First-principles data

hcp Zn in P63/mmc by Meep, on r2SCAN+rVV10 → wire-grid extinction ratio at 365 nm 32.1 dB, wire-grid transmittance at 365 nm 85 %
Ge5 Sc1 V5 in C2/m by Meep, on r2SCAN → wire-grid extinction ratio at 365 nm 31.9 dB, wire-grid transmittance at 365 nm 65 %